DFT results

* wurtzite GaN (P63mc), W on Ga's site, charge +3: r²SCAN distance of the tungsten atom from its nominal lattice position 0.03 Å
* zinc-blende boron nitride, tungsten dopant on a boron site (W(B)), q = +1, 2 unpaired spins: r²SCAN distance of the tungsten atom from its nominal lattice position 0.00 Å
* zinc-blende indium(III) phosphide, tungsten dopant on an indium site (W(In)), q = +1, 2 unpaired spins: r²SCAN distance of the tungsten atom from its nominal lattice position 0.01 Å
* zinc-blende gallium(III) arsenide, tungsten dopant on a gallium site (W(Ga)), q = +1, 2 unpaired spins: r²SCAN distance of the tungsten atom from its nominal lattice position 0.00 Å
* diamond cubic elemental silicon, substitutional tungsten atom (W(Si)), neutral defect with 2 unpaired electrons: r²SCAN distance of the tungsten atom from its nominal lattice position 0.00 Å